Simulation summary

crystal	case	theory	remark	energy relative to the bulk rutile (P42/mnm) phase without strain [meV per cation]	energy of the equally strained crystal that it was cut from relative to the bulk rutile (P42/mnm) phase without strain [meV per cation]
anatase TiO2 (100) (bulk I41/amd, free-standing slab, 8 cation layers)	at +2% biaxial strain, bare	r2SCAN+rVV10	not checked against measurements; these methods wrongly put other TiO2 phases below rutile	312.5	20.5